DFT results

PBEsol ΔSCF on r2SCAN+rVV10 geometries predicts that an Al atom (in CH3Al; bonded to C, and to 3 O of the surface) of the adsorbed product of the step O-H* + O-AlMe2* → (O)2AlMe* + CH4 (earlier: AlMe3 monomer binds at O-H and loses Me as CH4) on α-Al2O3 (0001) (hydroxylated, bridging OH: 15.3 nm⁻²) (at a coverage of 0.73/nm²) (remark: its lab check passed, but had no case like this; its calibration, in a metal, may not carry over; the product may have lower forms) has a core-level Al 2p3/2 binding energy (from the vacuum level of the adsorbate-free surface, calibrated to one measured line) of 77.27 eV. PBEsol ΔSCF on r2SCAN+rVV10 geometries gives a surface Al atom (bonded to 6 Ni and 2 Al, and to N of the adsorbate; 0.2 Å above the adsorbate-free surface's top heavy atom; one of 2 alike) beside reacted SiH(NMe2)3 (split into C6H18N3Si (on Al and Ni) and H (on Ni)) on clean NiAl(110) slab (at a coverage of 1.08/nm²) (remark: its lab check passed, but had no case like this; its calibration, in a metal, may not carry over; other products may be lower) a core-level Al 2p3/2 binding energy (from the Fermi level, calibrated to one measured line) of 72.87 eV.